Simulation summary

bare W(110) surface, triethylaluminium adsorbed on a full inhibitor layer of butanethiol (bound by BuSH → C4H9S* + ½ H2; 6.1 per nm²), less one molecule per cell,, 1.48 nm² periodic slab model | r2SCAN+rVV10 (remark: the reference layer relaxed to a lower form) | nearest-neighbor distance from the molecule's Al to inhibitor H 2.45 Å | vertical position of the precursor's Al atom relative to the topmost non-hydrogen atom of the unperturbed layer, positive above 2.2 Å | net QTAIM (Bader) charge of the adsorbed species 0.01 e